zinc-blende GaAs, platinum dopant on a gallium site, charge -2, spin 1/2, about Cs symmetry, nucleus: Pt with 4 As at 2.41 to 2.42 Å, part of the defect and with the most spin by PBEsol on HSE06 geometries (remark: transition-metal guests' couplings missed their lab check; the orbital term is left out, and may be large) => b(¹⁹⁵Pt) (A_∥ = a_iso + 2b) 190 MHz